Calculated properties

Compound, Symmetry, Case, Theory, Remark, Result
Ba₃InO, Pm3̄m, -, HSE06, -, "Poisson's ratio ν_H in the Hill approximation 0.320; polycrystalline longitudinal sound velocity 3.081 km s⁻¹; speed of sound (shear waves, polycrystal) 1.584 km s⁻¹; Debye temperature Θ_D from the average sound velocity 163.9 K"
ZnSbAs, P3m1, -, r2SCAN, -, lowest q = 0 optical phonon frequency ν_opt (minus sign if imaginary) 48.52 cm^-1
Ni₃Au₃Pd₂, C222, -, HSE06, -, ΔH_f -0.2 eV per atom
NiCuSb₂, P3̄m1, "+2% equibiaxial strain in (112̄0), other strain components zero", SCAN+rVV10, -, electronic density of states near the Fermi level (within about 0.2 eV) 0.363 states/eV per atom; average Fermi velocity 7.644 10⁵ m/s; strain-induced change in total energy 8.887 meV/atom; mean in-plane normal stress in the tension-positive convention 4.217 GPa
Zr₂AgAs₄, P4̄m2, -, PBEsol, -, electronic density of states near the Fermi level (within about 0.2 eV) 0.206 states/eV per atom; Voigt–Reuss–Hill shear modulus 53.59 GPa; E_VRH 138.1 GPa; elastic stiffness c11 190.5 GPa; elastic stiffness c12 93.86 GPa; elastic stiffness c13 72.83 GPa
Cu₃PS₄, P4̄3m, using the Cu₃PSe₄ cell parameters, HSE06, doubtful, calculated lowest direct bandgap 1.623 eV
CdMg2S3, Cc, -, r2SCAN, -, calculated band gap E_g 3.1 eV
AlBN₂, R3m, at 1.5 GPa, HSE06, -, calculated band gap E_g 4.6 eV